Calculated properties

With LDA+U, we obtain for tetragonal NaSmO2 [I41/amd, No. 141] a volume of 14 Å3/atom.
With r2SCAN+SOC, we obtain for tetragonal In2Ga2Sb3As [P4mm, No. 99] a volume of 25 Å3/atom.
Calculations on tetragonal YAg2Zn2 [I4/mmm, No. 139] with SevenNet-l3i5 (machine-learned potential) yield a volume of 20 Å3/atom.
With WC, we obtain for cubic SrLaAgAl [F-43m, No. 216] a volume of 28 Å3/atom.